{"compound": "G-phase Hf6Ni16Ge7", "method": "r2SCAN", "stiffness matrix element C11 [GPa]": 328, "stiffness matrix element C12 [GPa]": 134, "stiffness matrix element C44 [GPa]": 95.5}
{"compound": "Ba5SnTe6", "space_group": "C2/m, no. 12", "method": "r²SCAN+rVV10", "stiffness matrix element C11 [GPa]": 57.6, "stiffness matrix element C12 [GPa]": 17.4, "stiffness matrix element C13 [GPa]": 26.3, "stiffness matrix element C22 [GPa]": 57.6, "stiffness matrix element C23 [GPa]": 26.2, "stiffness matrix element C33 [GPa]": 49.0}
{"compound": "La2MnAgAs2O2", "space_group": "P-4m2, no. 115", "method": "r2SCAN", "stiffness matrix element C11 [GPa]": 145, "stiffness matrix element C12 [GPa]": 51.7, "stiffness matrix element C13 [GPa]": 55.4, "stiffness matrix element C33 [GPa]": 82.2, "stiffness matrix element C44 [GPa]": 33.3, "stiffness matrix element C66 [GPa]": 51.6}
{"compound": "RbMg(CO3)F", "space_group": "P-62m", "method": "r2SCAN", "stiffness matrix element C11 [GPa]": 141, "stiffness matrix element C12 [GPa]": 62.8, "stiffness matrix element C13 [GPa]": 33.2, "stiffness matrix element C33 [GPa]": 110, "stiffness matrix element C44 [GPa]": 20.4}
{"compound": "W2NiRh", "space_group": "Pmm2, no. 25", "method": "r2SCAN", "stiffness matrix element C11 [GPa]": 541, "stiffness matrix element C12 [GPa]": 174, "stiffness matrix element C13 [GPa]": 186, "stiffness matrix element C22 [GPa]": 550, "stiffness matrix element C23 [GPa]": 196, "stiffness matrix element C33 [GPa]": 481}
{"compound": "Cs2LiNbS4", "space_group": "P-1, no. 2", "method": "r²SCAN+rVV10", "stiffness matrix element C24 [GPa]": 0.8, "stiffness matrix element C25 [GPa]": 0.5, "stiffness matrix element C26 [GPa]": -0.4, "stiffness matrix element C34 [GPa]": -1.3, "stiffness matrix element C35 [GPa]": 4.3, "stiffness matrix element C36 [GPa]": 0.0}
{"compound": "Ba2InO3Br", "space_group": "P4/nmm, no. 129", "method": "r2SCAN", "stiffness matrix element C11 [GPa]": 119, "stiffness matrix element C12 [GPa]": 65.8, "stiffness matrix element C13 [GPa]": 32.5, "stiffness matrix element C33 [GPa]": 57.8, "stiffness matrix element C44 [GPa]": 30.3, "stiffness matrix element C66 [GPa]": 58.7}
{"compound": "RbNp(SO4)2", "space_group": "P21/c, no. 14", "method": "r2SCAN", "stiffness matrix element C44 [GPa]": 18.1, "stiffness matrix element C55 [GPa]": 17.8, "stiffness matrix element C66 [GPa]": 24.3, "stiffness matrix element C15 [GPa]": 7.3, "stiffness matrix element C25 [GPa]": 3.9, "stiffness matrix element C35 [GPa]": 12.2}
{"compound": "Mg2Pd2Ga3", "space_group": "C2/m", "method": "r2SCAN", "stiffness matrix element C46 [GPa]": 0.2}
{"compound": "NiPd2Te2", "space_group": "Ibam, no. 72", "method": "r2SCAN", "stiffness matrix element C44 [GPa]": 26.2, "stiffness matrix element C55 [GPa]": 21.5, "stiffness matrix element C66 [GPa]": 35.5}
{"compound": "La3Sc2Se7", "space_group": "C2/m", "method": "r²SCAN+rVV10", "stiffness matrix element C46 [GPa]": 5.6}
{"compound": "tetragonal Na3SbS4", "method": "r2SCAN", "stiffness matrix element C11 [GPa]": 46.7, "stiffness matrix element C12 [GPa]": 8.6, "stiffness matrix element C13 [GPa]": 16.6, "stiffness matrix element C33 [GPa]": 33.3, "stiffness matrix element C44 [GPa]": 5.7, "stiffness matrix element C66 [GPa]": 11.7}